Calculated properties

## wurtzite GaN (space group P63mc), Sb on Ga's site, charge +1, 1 unpaired electron, no free-carrier scattering, 1e20 defects/cm³
r2SCAN + T-matrix and Boltzmann transport results
remark: this method missed its lab check on dopants that give free carriers; leaves out scattering by the defect's spin or reorientation
mean phonon-defect scattering rate at 1 THz (mass perturbation only): 0.027 ns⁻¹
mean phonon-defect scattering rate at 1.5 THz (mass perturbation only): 0.15 ns⁻¹
mean phonon-defect scattering rate at 2 THz (mass perturbation only): 0.58 ns⁻¹
mean phonon-defect scattering rate at 3 THz (mass perturbation only): 5.7 ns⁻¹
mean phonon-defect scattering rate at 4 THz (mass perturbation only): 45 ns⁻¹
mean phonon-defect scattering rate at 6 THz (mass perturbation only): 22 ns⁻¹

## wurtzite ZnO (space group P63mc), Pd on Zn's site, charge +1, 3 unpaired electrons, no free-carrier scattering, 1e20 defects/cm³
r2SCAN + T-matrix and Boltzmann transport results
remark: this method missed its lab check on dopants that give free carriers; leaves out scattering by the defect's spin or reorientation; the longest shear waves are probably too slow
mean phonon-defect scattering rate at 0.5 THz (mass perturbation only): 0.0050 ns⁻¹
mean phonon-defect scattering rate at 1 THz (mass perturbation only): 0.083 ns⁻¹

## w-InN, yttrium on the indium site, neutral, 1e20 defects/cm³
r2SCAN + T-matrix and Boltzmann transport results
remark: this method missed its lab check
mean phonon-defect scattering rate at 0.5 THz (mass perturbation only): 0.0010 ns⁻¹
mean phonon-defect scattering rate at 1 THz (mass perturbation only): 0.017 ns⁻¹
mean phonon-defect scattering rate at 1.5 THz (mass perturbation only): 0.089 ns⁻¹
mean phonon-defect scattering rate at 2 THz (mass perturbation only): 0.32 ns⁻¹
mean phonon-defect scattering rate at 3 THz (mass perturbation only): 3.8 ns⁻¹
mean phonon-defect scattering rate at 4 THz (mass perturbation only): 7.1 ns⁻¹

## ZnInGaO4 (space group R3m), Pt on Ga's site, ordered model, neutral, 1 unpaired electron, 1e20 defects/cm³
r2SCAN + T-matrix and Boltzmann transport results
remark: this method missed its lab check; leaves out scattering by the defect's spin or reorientation; the real, disordered material conducts heat much less well
mean phonon-defect scattering rate at 0.5 THz (mass perturbation only): 0.020 ns⁻¹
mean phonon-defect scattering rate at 1 THz (mass perturbation only): 0.36 ns⁻¹
mean phonon-defect scattering rate at 1.5 THz (mass perturbation only): 2.6 ns⁻¹
mean phonon-defect scattering rate at 2 THz (mass perturbation only): 9.2 ns⁻¹
mean phonon-defect scattering rate at 3 THz (mass perturbation only): 19 ns⁻¹
mean phonon-defect scattering rate at 4 THz (mass perturbation only): 43 ns⁻¹

## cubic In$_2$O$_3$, gold on the indium site, S6-symmetric In site, neutral, 1e20 defects/cm³
PBEsol (partly with r2SCAN force constants) + T-matrix and Boltzmann transport results
remark: the same calculation in r2SCAN missed its lab check
mean phonon-defect scattering rate at 0.5 THz (mass perturbation only): 0.0090 ns⁻¹
mean phonon-defect scattering rate at 1 THz (mass perturbation only): 0.17 ns⁻¹
mean phonon-defect scattering rate at 1.5 THz (mass perturbation only): 1.2 ns⁻¹
mean phonon-defect scattering rate at 2 THz (mass perturbation only): 7.2 ns⁻¹
mean phonon-defect scattering rate at 3 THz (mass perturbation only): 30 ns⁻¹
mean phonon-defect scattering rate at 4 THz (mass perturbation only): 27 ns⁻¹

## diamond (C), substitutional cobalt, charge -2, 3 unpaired electrons, no free-carrier scattering, 1e20 defects/cm³
PBEsol (partly with r2SCAN force constants) + T-matrix and Boltzmann transport results
remark: the same calculation in r2SCAN missed its lab check on dopants that give free carriers; leaves out scattering by the defect's spin or reorientation; from a small supercell, whose images affect the defect strongly
mean phonon-defect scattering rate at 4 THz (mass perturbation only): 0.89 ns⁻¹
mean phonon-defect scattering rate at 6 THz (mass perturbation only): 6.9 ns⁻¹
mean phonon-defect scattering rate at 8 THz (mass perturbation only): 49 ns⁻¹
mean phonon-defect scattering rate at 12 THz (mass perturbation only): 310 ns⁻¹
mean phonon-defect scattering rate at 16 THz (mass perturbation only): 80 ns⁻¹
mean phonon-defect scattering rate at 24 THz (mass perturbation only): 77 ns⁻¹

## rutile SnO$_2$ (space group P4$_2$/mnm), sulfur on the oxygen site, neutral, 1e20 defects/cm³
PBEsol (partly with r2SCAN force constants) + T-matrix and Boltzmann transport results
remark: the same calculation in r2SCAN missed its lab check
mean phonon-defect scattering rate at 1.5 THz (mass perturbation only): 0.016 ns⁻¹
mean phonon-defect scattering rate at 2 THz (mass perturbation only): 0.051 ns⁻¹
mean phonon-defect scattering rate at 3 THz (mass perturbation only): 0.57 ns⁻¹
mean phonon-defect scattering rate at 4 THz (mass perturbation only): 7.8 ns⁻¹
mean phonon-defect scattering rate at 6 THz (mass perturbation only): 18 ns⁻¹
mean phonon-defect scattering rate at 8 THz (mass perturbation only): 7.0 ns⁻¹

## 4H-SiC (space group P6$_3$mc), manganese on the silicon site, 4H polytype, quasi-cubic (k) Si site, charge -1, 4 unpaired electrons, no free-carrier scattering, 1e20 defects/cm³
r2SCAN + T-matrix and Boltzmann transport results
remark: this method missed its lab check on dopants that give free carriers; leaves out scattering by the defect's spin or reorientation; rough, as its electronic state depends on the k-points; sensitive to a small gap between the defect's levels
mean phonon-defect scattering rate at 2 THz (mass perturbation only): 0.070 ns⁻¹
mean phonon-defect scattering rate at 3 THz (mass perturbation only): 0.41 ns⁻¹
mean phonon-defect scattering rate at 4 THz (mass perturbation only): 1.6 ns⁻¹
mean phonon-defect scattering rate at 6 THz (mass perturbation only): 18 ns⁻¹
mean phonon-defect scattering rate at 8 THz (mass perturbation only): 100 ns⁻¹
mean phonon-defect scattering rate at 12 THz (mass perturbation only): 42 ns⁻¹